First-principles data

When an N vacancy near the interface of a SiO2 layer on top of Si3N4 (within a-Si3N4, 2.4 Å beyond interface 2, first shell of 3 Si) is calculated with TASK (remark: one site in one model; the same calculation in HSE06 missed its lab check), the E(+1/0) − EV, with EV of amorphous Si3N4 is 1.97 eV and the E(0/-1) − EV, with EV of amorphous Si3N4 is 2.39 eV.